| crystal | space group | case | theory | remark | result |
|---|---|---|---|---|---|
| Nb₂N | #162 | diffusion of interstitial fluorine | PBEsol on rescaled r²SCAN geometries | not checked against measurements; one hop wasn't confirmed by a DFT saddle, so a barrier may be higher | Em in the (001) plane (w/o ZPE) 0.60 eV; Em in the (001) plane (incl. r2SCAN ZPE) 0.55 eV |
| Ni₂Al₃ | #164 | diffusion of interstitial phosphorus, at the energy minimum P displaces one Al atom and sits on its lattice site | r²SCAN | not checked against measurements | Em in the (001) plane (w/o ZPE) 1.00 eV; (001) in-plane migration barrier with zero-point correction 0.98 eV |
| TaSi₂ | #180 | diffusion of interstitial nitrogen | RPBE on rescaled r²SCAN geometries | not checked against measurements; a lower path may have been missed | Em in the (001) plane (w/o ZPE) 0.71 eV; Em in the (001) plane (incl. r2SCAN ZPE) 0.68 eV |
| WSi2 | I4/mmm | He migration by the interstitial mechanism | RPBE on rescaled r²SCAN geometries | not checked against measurements | Em in the (001) plane (w/o ZPE) 0.62 eV; Em in the (001) plane (incl. r2SCAN ZPE) 0.55 eV |
| V2N | P-31m | B migration by the interstitial mechanism | r²SCAN | not checked against measurements; the lowest interstitial has a host atom off its site, which may take a high barrier to reach; in the undisturbed crystal it would dissolve less, bind to vacancies more strongly and perhaps move faster | Em in the (001) plane (w/o ZPE) 2.40 eV; (001) in-plane migration barrier with zero-point correction 2.37 eV |
| TiAlN₂ | #141 | diffusion of interstitial boron, via a kick-out step in which B replaces a lattice N atom | RPBE on rescaled r²SCAN geometries | not checked against measurements; by separate channels that join only at a higher energy | Em in the (001) plane (w/o ZPE) 0.84 eV; Em in the (001) plane (incl. r2SCAN ZPE) 0.79 eV |
| TiB₂ | #191 | diffusion of interstitial carbon | RPBE on rescaled r²SCAN geometries | not checked against measurements; one hop wasn't confirmed by a DFT saddle, so a barrier may be higher; reaching this path from the most stable site may cost more | Em in the (001) plane (w/o ZPE) 0.11 eV; Em in the (001) plane (incl. r2SCAN ZPE) 0.05 eV |